Simulation summary

crystal; case; method; remark; result
InF3 surface with (01-12) orientation; ligand transfer F* + GaCl3 → Cl* + GaFCl2, which hands Cl to a top In atom (originally bonded to 6 F), lateral cell area of 1.17 nm²; RPBE//r²SCAN+rVV10; "r2SCAN+rVV10 missed its lab check on barriers; a higher saddle may lie on the way"; "ΔE‡ relative to the adsorbed state 1.09 eV; energy of the transition state relative to the isolated reactants 0.52 eV; backward barrier from the adsorbed product state 0.12 eV"
amorphous HfAl2O5 network; reaction Hf-O + H2 → Hf-H + H-O of one molecule with one Hf-O bond, at the bond with the most stable TS found; r²SCAN+rVV10; "barely checked against measurements; a learned potential made the glass; probably about 0.2 eV too low, to judge by coupled cluster on molecules; the search is unsure in glasses with a metal; the attacked bond doesn't fully break; includes the molecule's move from another atom, where it may react more easily"; barrier height from the molecule's lowest-energy configuration adjacent to the bond 0.53 eV
hydroxylated α-cristobalite SiO2(101) with 4.9 single silanols per nm²; "reaction O-GeCl3* + Sb(SiMe3)3 → O-GeCl2(Sb(SiMe3)2)* + SiMe3Cl (ligand swap with a co-reactant; following O-H* + GeCl4 → O-GeCl3* + HCl; the grafted Ge is bonded to one O of the surface), 1.63 nm² slab cell"; HSE06-D3(BJ)//r²SCAN+rVV10; not checked against measurements; "transition-state energy relative to the adsorbed state 0.54 eV; apparent activation energy (TS relative to the separated reactants) -0.50 eV; backward barrier from the adsorbed products 1.64 eV; overall energy barrier including desorption (largest rise from any state to a later one) 0.75 eV"
Cl-terminated Si0.5Ge0.5(100)-(2×1) surface with one Cl per dimer atom; etch step H(g) → H (on the site's own Si), with the surface's Si-Ge parted (the first reaction of H• near the Si-Ge back bond of (*Ge)(*GeCl)(*Si)SiCl), lateral cell area of 1.22 nm²; HSE06-D3(BJ)//r²SCAN+rVV10 with a ωB97M-V cluster correction; "r2SCAN+rVV10 missed its lab check on barriers; another bond may react more easily; one random arrangement of the alloy; semilocal DFT tends to lower or remove radicals' barriers; the saddle may be that of another motion"; "ΔE‡ relative to the adsorbed state 0.02 eV; energy of the transition state relative to the isolated reactants 0.05 eV; reverse activation energy 1.45 eV; overall barrier height, max(E_j − E_i) for state j after state i 0.05 eV"
hydroxylated bixbyite In2O3(111), with 3.4 bridging OH per nm²; "reaction O-ZnCl* + H2O → O-Zn(OH)* + HCl (co-reactant's ligand exchange; following O-H* + ZnCl2 → O-ZnCl* + HCl; the grafted Zn is bonded to one O and one OH of the surface), 1.78 nm² cell"; RPBE//r²SCAN+rVV10; "r2SCAN+rVV10 missed its lab check on barriers; a lower path may exist; no saddle was found"; transition-state energy relative to the adsorbed state 1.71 eV
β-Si3N4(0001) with 6.0 × 10¹⁴ OH/cm² and 6.0 × 10¹⁴ NH/cm²; "etch step (*N)2SiF2 + HF(g) + H2O(g) → (*N)SiF3 + *NH + H2O(g) (HF breaking the Si-N back bond, with H2O as the proton's relay; once the site has reacted with 1 HF; the site also has a dative bond to *NH2), periodic slab with a lateral area of 1.50 nm²"; rev-vdW-DF2//r²SCAN+rVV10; "r2SCAN+rVV10 missed its lab check on barriers; a lower path may exist; the saddle may be that of another motion; the surface is metastable, as it has a lower form"; "intrinsic activation barrier (referenced to the adsorbed reactants) 1.43 eV; E(TS) − E(separated reactants) -0.01 eV; backward barrier from the surface-bound products 1.12 eV; overall energy barrier (largest increase from any state to a subsequent one, including desorption) 1.43 eV"
clean InP(111)A-(2×2) surface; "reaction SiH4(g) → SiH3* + H* (dissociative adsorption; SiH3 goes to the P atom and H to the In atom) at two bonded surface atoms (bare In and bare P), 1.80 nm² slab cell"; RPBE//r²SCAN+rVV10; r2SCAN+rVV10 missed its lab check on barriers; "transition-state energy relative to the adsorbed state 1.16 eV; apparent activation energy (TS relative to the separated reactants) 1.27 eV; reverse activation energy 0.74 eV; overall kinetic barrier (largest cumulative energy climb between any state and a later one) 1.27 eV"
bare Nb(110); etch step CF4(g) → CF (on 3 Nb) + 3 F (each on 3 Nb) (CF4 breaking its C-F bond), 1.23 nm² cell; r²SCAN+rVV10; not checked against measurements; "ΔE‡ relative to the adsorbed state 0.86 eV; energy of the transition state relative to the isolated reactants 0.68 eV; reverse activation energy 8.23 eV; overall barrier height, max(E_j − E_i) for state j after state i 0.86 eV"
Ge(001)-(2×1):H surface, apart from the reacting sites; "reaction BCl2* + H* → BCl* + HCl(g) (elimination from an adsorbed fragment; the group's Cl leaves with the other site's H, and its B atom bonds to that site) at the two atoms of one dimer (Ge-BCl2 and Ge-H), 2.56 nm² slab cell"; HSE06-D3(BJ)//r²SCAN+rVV10; not checked against measurements; activation barrier 2.54 eV
clean Si0.5Ge0.5(001)-(2×1), coherently strained to the Si lattice constant (−2.0%); reaction N (adatom) + Si (top layer) → N (top layer) + Si (adatom) (an adatom's exchange into the top layer), 2.36 nm² slab cell; RPBE//r²SCAN+rVV10; "not checked against measurements; a bare dimer is flat rather than buckled in some state; may be too high, as neighbouring dimers tilt alike at a saddle; one random arrangement of the alloy"; "transition-state energy relative to an intermediate 1.06 eV; reverse barrier (largest rise from a minimum to a saddle) 0.64 eV"
cubic (zinc-blende) ZnS(110) with one H2S per top Zn, 1/3 dissociated as SH + H; etch step *Zn + *SH + HCl(g) + H2O(g) → *Zn-Cl + H2O(g) + H2S(g) (HCl turning SH into H2S, with H2O as the proton's relay), lateral cell area of 1.22 nm²; RPBE//r²SCAN+rVV10; "not checked against measurements; the reference surface relaxed to a lower form"; "ΔE‡ relative to the adsorbed state 0.46 eV; energy of the transition state relative to the isolated reactants 0.33 eV; reverse activation barrier relative to an intermediate 0.16 eV"
amorphous Si2N2O terminated with 1.7 NH2, 3.4 OH and 3.4 NH groups per nm²; etch step (*N)(*O)2Si(NH2) + HF(g) + NH3(g) → (*O)2SiF(NH2) + *NH + NH3(g) (HF breaking the Si-N back bond, with NH3 as the proton's relay), Si center, neighbors before reaction O (1.63 Å), O (1.64 Å), N (1.71 Å) and N (1.72 Å), scission of the 1.72 Å bond, 1.18 nm² cell; RPBE//r²SCAN+rVV10; "r2SCAN+rVV10 missed its lab check on barriers; a higher saddle may lie on the way; a proton is already shared or passed in the adsorbed state; its edge-sharing tetrahedra may be unusually reactive; one patch of a glass that a learned potential made; one site of one small amorphous model; other bonds change too; the surface is metastable, as it has a lower form"; intrinsic activation barrier (referenced to the adsorbed reactants) 1.41 eV
fluorine-passivated β-Ga2O3(010) with 11.6 fluorine atoms per nm²; ligand transfer F* + B(OCH3)3 → OCH3* + BF(OCH3)2, which hands OCH3 to a top Ga atom (originally bonded to 3 F and 2 O), lateral cell area of 1.37 nm²; ωB97M-V//r²SCAN+rVV10; "r2SCAN+rVV10 missed its lab check on barriers; a higher saddle may lie on the way; a lower path may exist; the saddle may be that of another motion; the surface is metastable, as it has a lower form"; "ΔE‡ relative to the adsorbed state 1.68 eV; energy of the transition state relative to the isolated reactants -0.39 eV; backward barrier from the adsorbed product state 0.11 eV; overall barrier including desorption (largest rise from any state to a later one) 1.91 eV"
Si(100)-(2×1), with one H on each dimer atom; "etch step (*Si)SiF3 + HF(g) + NH3(g) → *SiH + NH3(g) + SiF4(g) (HF breaking the last Si-Si back bond, with NH3 as the proton's relay; once the site has reacted with 2 HF), 1.18 nm² cell"; HSE06-D3(BJ)//r²SCAN+rVV10; "r2SCAN+rVV10 missed its lab check on barriers; a higher saddle may lie on the way"; ΔE‡ relative to the adsorbed state 0.57 eV
clean InAs(110) surface; "reaction SbH3(g) → SbH2* + H* (dissociative adsorption; SbH2 goes to the In atom and H to the As atom) at two bonded surface atoms (bare In and bare As), 1.57 nm² slab cell"; HSE06-D3(BJ)//r²SCAN+rVV10; r2SCAN+rVV10 missed its lab check on barriers; "transition-state energy relative to the adsorbed state 1.09 eV; apparent activation energy (TS relative to the separated reactants) 0.28 eV; reverse activation energy 1.08 eV"
amorphous ZnSnO3 network; reaction Sn-O + H2O → Sn-OH + H-O of one molecule with one Sn-O bond, one site picked for a low TS, d(Sn–O) = 2.02 Å, CN(attacked Sn) = 5 O, CN(leaving O) = 1 Zn + 2 Sn, angles to the bond at O = 117°, 141°; PBE0-D3(BJ) on r²SCAN+rVV10 geometries; "barely checked against measurements; a learned potential made the glass; other bonds change too; probably about 0.2 eV too low, to judge by coupled cluster on molecules; the search is unsure in glasses with a metal; includes the molecule's move from another atom, where it may react more easily"; barrier height from the molecule's lowest-energy configuration adjacent to the bond 0.39 eV
amorphous GeSe2; reaction Se-Se + CH3OH → Se-OCH3 + H-Se of one molecule with one Se-Se bond, mean over 3 typical bonds; r²SCAN+rVV10; "barely checked against measurements; a learned potential made the glass; probably about 0.2 eV too low, to judge by coupled cluster on molecules"; barrier height from the molecule's lowest-energy configuration adjacent to the bond 2.44 eV
hydroxylated hexagonal La2O3(0001) surface with 10.0 OH/nm²; reaction OH* + AcOH → OAc* + H2O (surface group's replacement), 1.20 nm² slab cell; r²SCAN+rVV10; "not checked against measurements; no saddle was found; the product isn't quite the equation's"; "E_a from the start of the path 0.00 eV; overall energy barrier including desorption (largest rise from any state to a later one) 0.47 eV"
amorphous InGaZnO4 network; reaction Zn-O + H2 → Zn-H + H-O of one molecule with one Zn-O bond, at the bond with the most stable TS found; r²SCAN on r²SCAN+rVV10 geometries; "barely checked against measurements; a learned potential made the glass; probably about 0.2 eV too low, to judge by coupled cluster on molecules; the search is unsure in glasses with a metal; reducing the cations instead may be far more favourable"; barrier height from the molecule's lowest-energy configuration adjacent to the bond 0.92 eV
MgCl2(10-14); ligand transfer Cl* + Htfac → tfac* + HCl (tfac = trifluoroacetylacetonate), which hands tfac to a top Mg atom (originally bonded to 5 Cl), 1.56 nm² cell; r²SCAN+rVV10; "this method missed its lab check on barriers; a higher saddle may lie on the way; a lower path may exist; the saddle may be that of another motion"; "ΔE‡ relative to the adsorbed state 1.35 eV; energy of the transition state relative to the isolated reactants 0.27 eV; backward barrier from the adsorbed product state 0.13 eV"
otherwise bare GaP(110) surface; "reaction AsH2C(CH3)3(g) + Cl* → AsHC(CH3)3* + HCl(g) (exchange with a surface group; the molecule's H atom bonds to the surface group's Cl atom, and the rest of the molecule stays on the surface) at a surface Ga atom, H adsorbed on a neighboring P atom, simulation cell of 1.25 nm²"; HSE06-D3(BJ)//r²SCAN+rVV10; "not checked against measurements; no saddle was found"; transition-state energy above the adsorbed reactants 1.96 eV
unmodified α-Al2O3(0001) surface; etch step CH3Cl(g) → CH3 (on 1 O) + Cl (on 1 Al), with the surface's O-Al and O-Al formed (CH3Cl breaking its C-Cl bond), lateral cell area of 1.37 nm²; HSE06-D3(BJ)//r²SCAN+rVV10; not checked against measurements; "ΔE‡ relative to the adsorbed state 1.27 eV; energy of the transition state relative to the isolated reactants 0.27 eV; reverse activation energy 2.20 eV"
fluorinated hexagonal wurtzite (P6_3mc) ZnO(10-10) with 11.9 F/nm²; ligand transfer F* + CH3COOH → CH3COO* + HF, which hands CH3COO to a top Zn atom (originally bonded to 4 F and 1 O), lateral cell area of 1.34 nm²; RPBE//r²SCAN+rVV10; "r2SCAN+rVV10 missed its lab check on barriers; a lower path may exist; the surface is metastable, as it has a lower form"; "ΔE‡ relative to the adsorbed state 0.46 eV; energy of the transition state relative to the isolated reactants 0.50 eV; backward barrier from the adsorbed product state 0.10 eV; overall barrier including desorption (largest rise from any state to a later one) 0.50 eV"
clean InN(10-10) surface; "reaction AlCl3(g) → AlCl2* + Cl* (dissociative adsorption; AlCl2 goes to the N atom and Cl to the In atom) at two bonded surface atoms (bare In and bare N), 1.61 nm² slab cell"; rev-vdW-DF2//r²SCAN+rVV10; "r2SCAN+rVV10 missed its lab check on barriers; the saddle may be that of another motion"; "transition-state energy relative to the adsorbed state 0.49 eV; apparent activation energy (TS relative to the separated reactants) -2.87 eV; reverse activation energy 0.83 eV"